We ran rev-vdW-DF2 on the band of the O-H stretch of weakly hydrogen-bonded OH bonded to Hf and Si (one mode per cell) at the reacting site after the step O-HfCl3* + iPrOH → O-HfCl2(OiPr)* + HCl (earlier: HfCl4 binds at O-H and loses Cl as HCl) on α-cristobalite SiO₂(101) surface with 4.9 single silanol groups per nm² (lateral cell size 1.6 nm²) (remark: not checked against measurements; the product may have lower forms) and found that its infrared band strength per cell for out-of-plane polarisation is 1.4 km/mol.
We ran r²SCAN on Ge_Zr in zirconium (Zr) (space group P6₃/mmc, no. 194) and found that its magnetic moment on the Ge atom is 0 μ_B, its defect relaxation volume is -12.7 Å^3 and its shortest germanium-zirconium distance is 3.09 Å.
We ran r2SCAN on HSE06 geometries on the N_O–N_O complex in cubic yttrium oxide (space group Ia3̄, no. 206) (charge +1, spin 1/2, about C2 symmetry, nucleus: N with 1 N at 1.38 Å and 3 Y at 2.27 to 2.48 Å, part of the defect and with the most spin, mean of 2 alike) and found that its quadrupolar coupling constant C_Q for nitrogen-14 is -4.30 MHz and its site spin magnetisation (Voronoi-cell integration) is 0.442 electrons.
We ran PBE0-D3(BJ) on r2SCAN+rVV10 geometries on the reaction Si-C + H2 → Si-H + H-C of one molecule with one Si-C bond in amorphous Si₄₆N₃₂C₂₆H₂₈ (SiCN:H, [H] = 21 at.%) (lowest obtained in a survey of bonds of the same type) (remark: the same calculation in r2SCAN+rVV10 missed its lab check on reaction energies; the glass is a bond-switching model; this glass's gap and easiest reactions may be those of defects) and found that its reaction energy relative to the gas-phase molecule and the pristine glass (negative = exothermic) is -1.77 eV.
We ran RPBE//rev-vdW-DF2 on the reaction Ir(C2H4)2(acac)* → Ir(CH3C(O)CC(CH3)O)(C2H4)2* + H* on Ir(211) precovered with 2.2 B per nm² (1.82 nm² cell, acac: acetylacetonate) and found that its transition-state energy relative to the gas-phase reactant is 0.29 eV and its TS energy shift, covered minus clean surface, gas-referenced is 0.19 eV.
We ran GGA-PBEsol on the band of the umbrella of CH3 bonded to Si (3 modes per cell) at the reacting site after the step O-H* + SiMe3(NMe2) → O-SiMe3* + HNMe2 on OH-terminated amorphous HfO₂ (6.7 OH nm⁻²) (lateral cell size 1.2 nm²) (remark: not checked against measurements; one small patch, and a learned potential made the glass; the product may have lower forms; rough, from few k-points) and found that its integrated IR absorption intensity per cell, summed over both in-plane polarisations is 110 km/mol.
We ran ωB97M-V/C-PCM//B3LYP-D4 on the aqueous BF₂-OSi(OH)₃ + H2O reaction with NH₃ assistance (B-O cleavage, borosilicate glass cluster model) (associative pathway, 3 additional explicit waters, etchant concentration 1 mol/L) (remark: this method missed its lab check; rough, as its top isn't a saddle) and found that its Gibbs energy of activation at 25 °C taken as the largest increase from the reactants or any preceding minimum is 82.0 kJ/mol and its log10 of the Eyring rate constant per bond (s⁻¹) at 25 °C and 1 M etchant is -1.6.
When the reaction N-SiMe(NMe2)2* + NH3 → N-SiMe(NH2)(NMe2)* + HNMe2 (co-reactant's ligand exchange; following N-H* + SiMe(NMe2)3 → N-SiMe(NMe2)2* + HNMe2; the grafted Si is bonded to one NH of the surface) on β-Si3N4(0001) with 6.0 NH2 and 6.0 NH per nm² (1.50 nm² cell) is calculated with transition-state theory on r2SCAN+rVV10 (remark: this method missed its lab check on barriers), the log_10 r for barrier crossing from the gas phase (r in s⁻¹ per unoccupied site, p = 1 Torr, T = 100 °C) is -14.8, the log_10 r for barrier crossing from the gas phase (r in s⁻¹ per unoccupied site, p = 1 Torr, T = 200 °C) is -11.4, the log_10 r for barrier crossing from the gas phase (r in s⁻¹ per unoccupied site, p = 1 Torr, T = 300 °C) is -9.1, the log_10 r for barrier crossing from the gas phase (r in s⁻¹ per unoccupied site, p = 1 Torr, T = 400 °C) is -7.5, the lg(k/s⁻¹) for passage over the barrier from the adsorbed state at 100 °C is -10.4 and the lg(k/s⁻¹) for passage over the barrier from the adsorbed state at 200 °C is -5.9.
We ran harmonic transition-state theory on rev-vdW-DF2 on Rh(hfac)(CO)₂* → Rh(CF₃C(O)CC(CF₃)O)(CO)₂* + H* on Rh(111) with 7.6 O atoms nm⁻² preadsorbed (1.57 nm² cell, hfac: hexafluoroacetylacetonate) (remark: this method missed its lab check on clean surfaces' barriers; the layer has a lower arrangement that the search missed; the barrier may be too high, as the path starts above the reactants' lowest state; the surface itself rearranges; the layer rearranges into a higher form than its reference, and a lower one may exist; the search may have missed a lower arrangement of the layer; may be too fast, as any rise to the separated fragments isn't counted) and found that its log10 of the reactive sticking probability at 300 °C, assuming no blocking by the layer is -11.2.
When Ge_Si in titanium disilicide (TiSi₂) (space group Cmcm, no. 63) (lowest-energy inequivalent site) is calculated with RPBE on r2SCAN geometries (remark: not checked against measurements), the solution energy of Ge relative to bulk Ge and bulk Si is 0.35 eV.
When an O atom (bonded to 3 In and 1 Zn; 2.94 Å from the defect) at an O vacancy (charge 0; the missing O was bonded to 3 In and 1 Ga; nearest metals In at 1.5 Å, Ga at 1.8 Å, In at 2.3 Å, In at 2.4 Å and Zn at 3.0 Å) in amorphous 3:1:2 indium-gallium-zinc oxide is calculated with LAK on r2SCAN geometries (remark: such values missed their lab check; a learned potential made the glass; it may ionize in a larger cell; the sign means little, as η is near 1), the ¹⁷O quadrupole coupling C_Q (eQV_zz/h) is -2.24 MHz.
When the gas-phase reaction Cu(OtBu) → Cu + OtBu is calculated with a collision-limit estimate on CCSD(T)//PBE0-D3(BJ) (remark: not checked against measurements; the program warned about an electronic state), the log10(k∞,max/s⁻¹) at 200 °C is -14.7, the log10(k∞,max/s⁻¹) at 300 °C is -9.3 and the log10(k∞,max/s⁻¹) at 400 °C is -5.4.
We ran LAK on r2SCAN geometries on an O atom (bonded to 3 Ga at 1.84 to 1.86 Å) in amorphous Ga-Zn oxide (Ga:Zn = 2:1) (defect-free, quenched sample 3) (remark: such values missed their lab check; a learned potential made the glass) and found that its ¹⁷O quadrupole coupling C_Q (eQV_zz/h) is 5.33 MHz.
We ran PBEsol ΔSCF on HSE06 geometries on an O atom (bonded to 1 H at 1.00 Å and 3 Ga at 1.97 to 2.20 Å; bonded to the added H; 3.2 Å into the amorphous InGa3Zn2O8 from the interface) at Ti on Ga's site with added H (charge +2; 2.7 Å into the amorphous InGa3Zn2O8 from the interface) in a stack of amorphous InGa₃Zn₂O₈ with an amorphous HfO₂ overlayer (remark: atoms' shifts narrowly missed their lab check; one small model of the interface; includes a wider rearrangement of the stack) and found that its O 1s core-level shift relative to the same atom in the defect-free structure is 1.05 eV, its O 1s initial-state shift referenced to the same atom without the defect is 0.70 eV and its final-state contribution to the O 1s core-level shift relative to the same atom without the defect is 0.35 eV.
When an ordered monolayer of the amine C8H19N (R-NH2 → RNH2*, R = octyl) on bare Ti(0001) (3.85 molecules per nm², 2 per cell) is calculated with BEEF-vdW on rev-vdW-DF2 geometries (remark: not checked against measurements; r2SCAN+rVV10's magnetism here may be an artefact), the work function of the bare surface is 4.53 eV.
We ran RPBE//rev-vdW-DF2 on the reaction CH3OH* → CH3* + OH* on Ru(10-15) precovered with 2.4 Me-amd per nm² (1.69 nm² cell, Me-amd: N,N'-dimethylacetamidinate) (remark: the reactant is unbound in this method, so this means little) and found that its activation energy from the adsorbed reactant is 1.33 eV.